Computed values

We ran r2SCAN+rVV10 on the etch step (*Si)2(*SiH)SiH + H(g) → (*Si)(*SiH)SiH2 + *Si (H• breaking the Si-Si back bond; doped with P; P in place of a subsurface Si, two bonds from the site) on Si(100)-(2×1), with one H on each dimer atom (1.18 nm² cell) (remark: a state is metallic, and so sensitive to the k-mesh; for very heavy doping, and the dopant's effect is uncertain by about 0.1 eV) and found that its zero-point energy difference, product minus isolated reactants is 0.19 eV.
We ran r2SCAN+rVV10 on the etch step (*Si)SiH3 + *Ge-H → *Si + *Ge + SiH4(g) (SiH4 leaving, with a neighbour's H; once the site has reacted with 2 H2) on Si0.5Ge0.5(100)-(2×1):H (one H per dimer atom) (site: Si, initial bonds (Å): H 1.48, H 1.48, H 1.49, Si 2.35, bond broken: 2.35 Å, cell area: 1.22 nm²) (remark: may include the relief of strain in an etched pit; one random arrangement of the alloy) and found that its zero-point correction to the reaction energy (to the separated products) is -0.07 eV.
When the reaction Si-O + H2O → Si-OH + H-O of one molecule with one Si-O bond in a-SiO2 (normal density, bond-switching model) (for one representative 1.61 Å Si–O bond, attacked Si coordinated by 4 O, leaving O by 2 Si, Si–O–Si angle 166°) is calculated with r2SCAN+rVV10 (remark: the glass is a bond-switching model; other bonds change too; the attacked bond doesn't fully break), the ZPE correction to ΔE_rxn (relative to the separated gas molecule and glass) is 0.13 eV.
When the ligand transfer F* + BCl3 → Cl* + BFCl2, which hands Cl to a top Zr atom (originally bonded to 5 F and 3 O; already with 2 Cl in place of as many F) on fluorinated m-ZrO2(-111), F areal density 18.0 × 10¹⁴ cm⁻² (1.33 nm² surface cell) is calculated with r2SCAN+rVV10 (remark: a surface atom is also pulled from its site; the starting surface has a lower form; the surface is metastable, as it has a lower form), the zero-point energy correction to the reaction energy, from separated reactants to separated products is 0.01 eV.
When the reaction Si-O + H2O → Si-OH + H-O of one molecule with one Si-O bond in Si2N2O with an amorphous structure (at a typical Si–O–Si linkage of 114°, breaking bond 1.64 Å, target Si bonded to 1 O and 3 N, leaving O to 2 Si) is calculated with r2SCAN+rVV10 (remark: a learned potential made the glass; other bonds change too; the attacked bond doesn't fully break), the ZPE correction to ΔE_rxn (relative to the separated gas molecule and glass) is 0.12 eV.
When the etch step (*N)3SiF + H2O(g) → (*N)2SiF(OH) + *NH (H2O breaking the Si-N back bond) on amorphous Si3N4 surface terminated with 4.3 NH2 and 4.3 NH per nm² (at the Si atom initially bonded to one F (1.61 Å) and three N (1.74, 1.74, 1.75 Å), 1.74 Å bond cleaved, 1.16 nm² surface cell) is calculated with r2SCAN+rVV10 (remark: its edge-sharing tetrahedra may be unusually reactive; one patch of a glass that a learned potential made; one site of one small amorphous model; the surface is metastable, as it has a lower form), the zero-point energy difference, product minus isolated reactants is 0.11 eV.
We ran r2SCAN+rVV10 on the reaction H2O(g) → OH* + H* (dissociative adsorption; OH goes to the Ga adatom and H to the N rest atom) at an adatom and the nearest rest atom (bare Ga and bare N) on 2×2 Ga adatom structure of clean GaN(000-1) (1.05 nm² surface cell) and found that its zero-point vibrational contribution to the energy of reaction, with the separated reactants as the zero of energy and the product as the final state is 0.10 eV.